compound, symmetry, theory, result
Hf₂Mn, "Fd-3m, No. 227", DFT-r2SCAN, log moment slope with log volume 1.55; hydrostatic bulk modulus 98.3 GPa
Tb2PtAl6Si4, R-3m, DFT-r2SCAN, wavelength (dip in reflectance) 460 nm; reflectance (dip in reflectance) 44 %
CdTh₂N₂Se₂, "P4₂/nmc, No. 137", r2SCAN+SOC, valence spin splitting 0.00 meV; valence spin splitting coefficient α 0.00 eV Å; conduction spin splitting 0.00 meV; conduction spin splitting coefficient α 0.00 eV Å
B2 RbI, -, r2SCAN+rVV10, nearest neighbours (Rb–I) 3.78 Å